At the rVV10 level, CCl3F3Si (C2/m) shows a harmonic mean of the directional hole effective masses of 2.441 m₀. According to DFT (PBEsol), Al1 Ni1 Pd6 (P4/mmm) has a density of states within about 0.2 eV of the Fermi energy of 1.382 states/eV per atom. According to DFT (r2SCAN), Al2 Cu1 (I4_1/amd) has a density ρ of 4.403 g/cm^3, a nearest-neighbor distance averaged over all atoms of 2.575 angstrom, an a-axis length of 2.785 angstrom, a c lattice constant of 22.86 angstrom and a min. NN distance for Cu of 2.575 angstrom. Measurements on Al2 Cu1 (khatyrkite, I4/mcm) find a density of 4.42 g/cm³ (calculated from X-ray cell, natural crystal with minor Zn). At the G0W0+BSE level, Ga5 H9 (I4mm) shows an optical transition energy (median) of 6.572 eV. According to DFT (PBEsol), pyrochlore Lu2Pt2O7 (-2.4% biaxial strain in the (111) plane) has a V/N of 11.3 Å^3/atom. At the DFT (r2SCAN) level, Fe1 Ga2 Nb2 (P4/mbm) shows a formation energy per atom of -0.23 eV per atom. At the DFT (PBEsol) level, Al5 In1 N6 (P3m1) (-3% biaxial strain in the (0001) plane, other dimensions held) shows a harmonic mean of the directional hole effective masses of 0.773 m₀, an energy relative to the unstrained structure of 31.22 meV per atom and a ⟨σ∥⟩ (tension positive) of -15.58 GPa. According to hybrid DFT (HSE06), Mg1 S3 Se2 Zn4 (R3m) has a formation energy per atom of -1.04 eV per atom. According to DFT (r2SCAN), NaSbS2 (sodium antimony disulfide) (C2/m) has an a-axis length of 12.71 angstrom, a lattice parameter b of 5.548 angstrom, a c lattice constant of 5.866 angstrom, a density ρ of 3.729 g/cm^3, a nearest-neighbor distance averaged over all atoms of 2.580 angstrom and a conventional-cell β of 116.0 degrees. In experiments on NaSbS2 (β, NaCl type, high-temperature modification, Fm-3m), the density is 3.54 g/cm³ (directly measured, not X-ray density). According to DFT (r2SCAN), Cu1 K1 P1 Rb1 (P2_1/m) has a me* of 0.41 m₀. At the N12 level, Ca2 Cr1 Rh3 (R-3m) (remark: doubtful: it includes the strain energy of another functional's geometry) shows a formation energy per atom of -0.18 eV per atom. At the SevenNet-0+D3(BJ) (machine-learned potential) level, Zn2Al2SiGeO8F2 (C2) (remark: without LO-TO splitting) shows a highest Γ-point phonon frequency of 926 1/cm. According to WC, Hg1 S4 Sn2 Zn1 (Cm) (remark: doubtful: it includes the strain energy of another functional's geometry) has a formation energy per atom of -0.42 eV per atom. At the DFT (r2SCAN) level, Bi3 S2 Te2 (C2/m) shows a formation energy per atom of -0.20 eV per atom. At the MS0 level, B4 Ga1 P5 (R3m) (remark: doubtful: it includes the strain energy of another functional's geometry) shows a formation energy per atom of -0.36 eV per atom. According to mTASK, S (sulfur) (P3_221) has a calculated direct band gap of 3.598 eV.